At the r²SCAN+U shifted to the HSE06 gap level, Na4CoAuO5 [Cmcm, no. 63] shows a threshold energy for direct absorption of 1 per micrometer of 3.86 eV, a calculated absorption threshold measured from the band-gap energy of 0.00 eV, a threshold energy for direct absorption of 10 per micrometer of 4.03 eV, an α_direct at λ = 589 nm of 0.00 per μm and a theoretical maximum power conversion efficiency of a 0.5 μm thick solar cell from direct absorption of 0.1 %. According to r²SCAN+rVV10, C18H18O2 [P-1, no. 2] has a C 2p PDOS per atom integrated over occupied states of 2.9, a mean energy of the filled carbon 2p states measured from the valence band edge of -4.13 eV, a H 1s PDOS per atom integrated over occupied states of 0.7, a mean energy of the filled hydrogen 1s states measured from the valence band edge of -5.10 eV, an O 2p PDOS per atom integrated over occupied states of 4.6 and a mean energy of the filled oxygen 2p states measured from the valence band edge of -4.39 eV. At the r²SCAN+rVV10 level, TlSb3S5 [P21/c, no. 14] shows an avg. Bader charge (Tl) of 0.65 e, an avg. Bader charge (Sb) of 1.24 e and an avg. Bader charge (S) of -0.87 e. At the DFT (r2SCAN) level, Al3TiN4 [Pm-3m, no. 221] shows a net magnetization of 0.03 μB per atom. According to hybrid DFT (HSE06), InTiF6 [P-1] has a maximum absolute local magnetic moment on Ti (atomic-sphere integration) of 0.73 μB. At the r²SCAN+rVV10 level, Rb5SbO4Cl2 [Amm2] shows an average Bader volume per Rb atom of 27.1 Å3, an average Bader volume per Sb atom of 14.2 Å3, an average Bader volume per O atom of 20.7 Å3 and an average Bader volume per Cl atom of 35.1 Å3. At the r²SCAN+rVV10 level, BaPdBiSb [Cmcm, no. 63] (remark: metallic, and in good metals electrons carry most of the heat) shows a bulk/shear modulus ratio of 2.57, a longitudinal elastic wave velocity (v_l) of 3.34 km/s, a speed of sound (transverse waves) of 1.69 km/s, a Debye sound velocity v_D of 1.89 km/s, a T_Debye of 183 K and a minimal lattice thermal conductivity (k_min) of 0.39 W/m-K. According to DFT (r2SCAN), LiAcSi [P63/mmc, no. 194] has an average Bader volume per Li atom of 3.8 Å3, an average Bader volume per Ac atom of 29.3 Å3 and an average Bader volume per Si atom of 44.1 Å3.